Simulation summary

spinel ZnCr2S4 [Fd-3m, cubic], -1.5% uniaxial strain along [001] by PBE0 => calculated band gap 2.35 eV
ZnSiN2 [P2_1/c, monoclinic], -1.5% biaxial strain in the (001) plane by DFT-PBE => calculated band gap 3.09 eV
Sn2GeSi5 [P3m1] by DFT-PBEsol => calculated band gap 0.00 eV
BiInSb2Te6 [R3m], at 2 GPa by PBE+D3(BJ) => calculated band gap 0.00 eV
Cs2Zn3N2Se [P6/mmm, hexagonal], on the lattice of Cs2Zn3N2S by DFT-PBE => calculated band gap 0.32 eV
orthorhombic tridymite (SiO2) [C222_1, orthorhombic], +2% biaxial strain in the (001) plane by HSE06@PBE => calculated band gap 7.33 eV [measured: unstrained SiO2 (phase not stated): band gap 9.2 eV]
Na3F2Cl [Immm, orthorhombic], Immm order by HSE06@PBE => calculated band gap 6.16 eV
PbGe2SiO8 [Cmm2, orthorhombic], on the lattice of WGe2SiO8 by HSE03 => calculated band gap 2.73 eV
CaMgAsBr [Pmm2, orthorhombic] by DFT-HSE06 => calculated band gap 1.72 eV
Ge3Si3N8 [C2, monoclinic], +2.4% biaxial strain in the (010) plane by HSE06@PBE => calculated band gap 3.91 eV
InGaSe2 [P3m1, trigonal], +1.5% biaxial strain in the (0001) plane by HSE06@PBE => calculated band gap 0.86 eV
GeSi3O8 [C2/m, monoclinic], +1.5% biaxial strain in the (100) plane by PBE+D3(BJ) => calculated band gap 3.62 eV